Computed values

* BiAsSe in C2/m, at 1 GPa: r²SCAN+D3(BJ) (remark: without LO-TO splitting) top zone-centre optical mode 222 cm⁻¹
* AgIn$_2$ in R$\bar{3}$m: PET-MAD-S 1.6 (machine-learned potential) (remark: doubtful: it relaxed to a cell whose proportions differ from the given one's by over 8%; without LO-TO splitting) top zone-centre optical mode 132 cm⁻¹
* K$_2$Ba$_2$BiSb in P$\bar{4}$m2, -1.5% biaxial strain in the (100) plane: DFT (PBEsol) (remark: without LO-TO splitting) top zone-centre optical mode 129 cm⁻¹
* Sn$_2$Ge$_3$SiN$_8$ in R3m, -0.75% uniaxial strain along [0001]: r2SCAN meta-GGA (remark: without LO-TO splitting) top zone-centre optical mode 911 cm⁻¹
* AgCuIn$_2$S$_4$ in I$\bar{4}$2m: DFT (PBEsol) (remark: without LO-TO splitting) top zone-centre optical mode 322 cm⁻¹
* InAlP$_2$ in P3m1, at 2 GPa: r2SCAN meta-GGA (remark: without LO-TO splitting) top zone-centre optical mode 430 cm⁻¹
* Ag2HgCl2Br2 in C2, +3.38% shear strain between [001] and [010]: DFT (PBEsol) (remark: without LO-TO splitting) top zone-centre optical mode 223 cm⁻¹
* BaAu2GeTe4 in I222: DFT (PBEsol) (remark: doubtful: it relaxed to a cell whose proportions differ from the given one's by over 8%; without LO-TO splitting) top zone-centre optical mode 216 cm⁻¹